Calculations on Ga on Zn's site in MgZn7Se8 [F-43m] (an ordered alloy, on the 24g site with 4 Se neighbours at a mean 2.46 Å) with DD-RSH-CAM (remark: a lower state may be missing; a further charge may be stable; this method missed its lab check) yield a max. stable charge state q of 1 e and a minimum stable charge state of -1 e. Calculations on a Br atom (in Br3Ti; bonded to Ti; one of 2 alike) of the adsorbed product of the step O-H* + TiBr4 → O-TiBr3* + HBr on OH-terminated anatase TiO2(001) (4.7 terminal OH nm⁻²) (coverage 0.78 × 10¹⁴ cm⁻²) with r2SCAN+rVV10 (remark: the real surface's full reconstruction is left out; the product may have lower forms) yield a length of the Br–Ti bond of 2.38 Å and a height above the topmost non-hydrogen atom of the adsorbate-free surface of 1.9 Å. With HSE06 (partly with r2SCAN force constants) + T-matrix and Boltzmann transport, we obtain for interstitial aluminum in zinc-blende gallium phosphide (N_defect = 1e20 cm^-3, charge state +1, free-carrier scattering omitted) (remark: the same calculation in r2SCAN missed its lab check on dopants that give free carriers; the defect's scattering is probably a little low; may not be converged in the phonon mesh) a phonon thermal conductivity at 300 K including only the defect's force-constant perturbation and not its mass of 35.1 W m-1 K-1. With rev-vdW-DF2, we obtain for the transition state for diffusion of Si into the Al-terminated γ-TiAl(110) surface (indices of the four-atom cell, 1.5 Si atoms/nm², between its most stable site up to 2.15 Å deep and that 2.15 to 5 Å deep) (remark: the saddle leads to a state with a displaced host atom) a vibrational wavenumber of Si in the frozen host (lower of two modes normal to the path) of 356 cm⁻¹ and a Si vibrational frequency (higher of two transverse modes, frozen lattice) of 367 cm⁻¹. With RPBE//rev-vdW-DF2, we obtain for O2 on Ru(10-15) in the presence of preadsorbed EtCp (1.8 ligands/nm²) (1.69 nm² surface supercell) (remark: the same calculation in rev-vdW-DF2 missed its lab check on clean surfaces; an adsorbed state may be short-lived; it may split as it lands; the clean surface's cell may differ in width) an adsorption energy difference from the bare surface (positive if weaker) of 0.84 eV. Calculations on a C atom (in C4H10N; bonded to 3 H and C; one of 3 alike) of the adsorbed product of the step SiH2(NHtBu)2 → SiH2(NHtBu)* + NHtBu* on clean TiN(100) (coverage 0.86 × 10¹⁴ cm⁻²) with r2SCAN ΔSCF on r2SCAN+rVV10 geometries (remark: not checked against measurements; the program warned about the relaxation's electronic state; the product may have lower forms) yield an initial-state part of the C 1s shift (relative to C bonded to 3 H and C in gaseous SiH2(NHtBu)2, after adding the adsorbate-free surface's work function) of 0.18 eV. With r2SCAN-D4//rev-vdW-DF2, we obtain for solid BiGa(tBu)3(Et)3 (crystalline molecular solid, P21/c symmetry, primitive-cell Z = 4) (remark: the same calculation in rev-vdW-DF2 missed its lab check on differences between like compounds) a magnitude of the static lattice energy (vibrations neglected) of 111.6 kJ/mol, a heat of sublimation at 298 K (approximated as static energy − 2RT) of 106.6 kJ/mol and a D4 term of the sublimation energy excluding zero-point and thermal effects of 78.3 kJ/mol. With HSE06 hybrid DFT, we obtain for an O atom (bonded to 2 Si at 1.64 Å with an angle of 151°; 1.6 Å from the defect's centre; at the Si0.5Ge0.5/SiO2 interface at the channel's lower face) at a Si dangling bond (backed by one Ge, one O and one Si) (charge 0; spin moment 1 μB; 0.4 Å into the Si0.5Ge0.5 from the Si0.5Ge0.5/SiO2 interface at the channel's lower face) in a stack of Si0.5Ge0.5(001) channel strained to Si with HfO2/SiO2 as gate dielectric (remark: one small model of the interface; the alloy is an ordered stand-in) a ground-state IAO charge of O of -0.89 e. Calculations on Hf–O bond cleavage in Hf(OH)3-OHf(OH)3 (a cluster model of HfO2) by H2O2 in aqueous solution with the reagent's O–O bond left intact (3 added explicit waters, c(etchant) = 1 mol/L, via initial addition of the new group to the metal) with ωB97M-V/SMD//B3LYP-D4 (remark: this method missed its lab check; includes the metal's uptake of water; the metal may hold too few waters; forms with a further bridge, which can be much lower, were left out) yield a Gibbs energy change ΔG for forming the prereaction complex from the separated reactants at 25 °C of -86.3 kJ/mol, a ΔG‡(TS1) vs. separated reactants (Hf–O formation, 25 °C) of -77.8 kJ/mol, a G(first intermediate) − G(separated reactants) at 25 °C (intermediate with the bond intact and a new non-water group on the metal) of -101.9 kJ/mol, a Gibbs free energy change at 25 °C from the separated reactants to the second intermediate, with the bond intact and a new non-water ligand on the metal center of -122.2 kJ/mol, a third-intermediate free energy relative to infinitely separated reactants (non-water ligand added to the metal, bond still intact, T = 25 °C) of -120.7 kJ/mol and a Gibbs free energy of the fourth transition state (Hf-O bond cleavage) relative to the separated reactants at 25 °C of -62.9 kJ/mol. With r2SCAN ΔSCF, we obtain for a Ga atom (neighbours O at 1.84, 1.85, 1.88, 1.95 and 2.07 Å; nearest metal Ga at 2.84 Å) in amorphous In-Ga oxide (In:Ga = 1:2) (defect-free, quenched sample 4) (remark: not checked against measurements; a learned potential made the glass) a Ga 2p core-level shift (CLS) from the mean Ga binding energy in the pristine film of -0.21 eV. Calculations on europium-doped ZrO2 in the polar Pca2_1 phase, Eu on 6.25% of cation sites with compensating V_O on 1.56% of O sites (zero stress, one Zr30Eu2O63 special quasirandom structure (SQS)) with DFT (PBEsol) (remark: not checked against measurements) yield an ε_∞ (mean) of 5.43. With HSE06 on r2SCAN geometries, we obtain for Mn on Al's site at the Al core of the perfect 60° dislocation in AlAs [F-43m] (Burgers vector 1/2⟨110⟩, line along ⟨110⟩, glide plane (111), core structure: glide set, with a 5/7 ring and a single period, one defect per 16.1 Å of line) (remark: not checked against measurements) a thermodynamically stable defect charge state at the core, midgap Fermi level of -1 e, a ground-state charge of the defect in bulk material away from the dislocation, E_F at the middle of the band gap of -1 e, a (+1/0) transition level above the bulk valence band maximum for the defect in bulk material of 0.03 eV and a (0/-1) transition level above the bulk valence band maximum for the defect in bulk material of 0.34 eV.